formula & space group & theory & ΔE$_{f}$ [eV atom⁻¹] \\
\hline
Br4 O1 Pa1 Rb1 & C2/m & r²SCAN+rVV10 & -2.22 \\